Computed values

* CdGaAsSe (R3m): MACE-MPA-0 (machine-learned potential) (remark: without LO-TO splitting) top optical phonon 211 cm-1
* ZrTeSe2S2 (P-1, No. 2): PET-MAD-S 1.6+D3(BJ) (machine-learned potential) energy of formation -0.87 eV/atom
* CaZnTa2N2O4 (I-42m, No. 121): DFT (r2SCAN) mean electron mass 0.49 m_e
* Si3C (P-4m2, No. 115), biaxial ε∥ = -0.8%, (001) plane: DFT (PBEsol) resistivity from phonons at 300 K (in the basal plane) 51.84 μΩ cm, resistivity from phonons at 300 K (along c) 97.66 μΩ cm, electron-phonon coupling constant λ 0.359, electrons' mean free path at 300 K 6.771 nm